First-principles data

monoclinic AlNbO$_4$ in C2/m, #12
functional: DFT (r2SCAN)
adhesion work on the Pd(001) surface (r2SCAN meta-GGA): 0.69 J/m2
interfacial energy with Pd(001) (r2SCAN): 1.94 J/m2
ratio of work of adhesion to work of cohesion for the interface with Pd(001) (DFT-r2SCAN): 0.20